InN (space group F-43m)
functional: derived from HSE06, and from the study of doping limits (r²SCAN, against HSE06's band edges)
energy span from the hole-doping limit to the electron-doping limit: 2.81 eV

KAg (space group R-3m, No. 166), scheme: MBD-FI, parts: layers
functional: the tool for HSE06 with many-body dispersion
E_exf (HSE06, no dispersion): 8.5 meV/Å^2